Calculated properties

formula & case & theory & remark & areal density of contacts from the film's Ga to the electrode's Rh [per nm²] & shortest length of contacts from the film's Ga to the electrode's Rh [Å] & mean length of contacts from the film's Ga to the electrode's Rh [Å] \\
\hline
short-circuited metal-insulator-metal stack (metal: Rh(111), insulator: wurtzite GaN(0001)) & 8 cation planes thick, fcc Rh strained to fit the film, abrupt single-domain model, at the interface that the polarization points toward & r2SCAN+rVV10 & not checked against measurements & 26.6 & 2.44 & 2.70 \\